[DFT-r2SCAN] Li4Cu2SbAs (space group I-42d): effective hole mass m_h* along the direction of largest mass = 0.26 m0, separation ΔE between the top valence band and the next lower band at the hole band edge = 0.00 eV, smallest vertical gap to the next band up among states near the conduction band edge = 0.00 eV, minimum energy spacing between the highest and second-highest valence bands near the band edge = 0.00 eV, absolute CBM offset between spin channels = 0.00 eV, splitting between the spin-up and spin-down valence band maxima = 0.00 eV
[DFT-r2SCAN] CH2N2 (space group Fdd2): ΔH_f = 0.0 eV per atom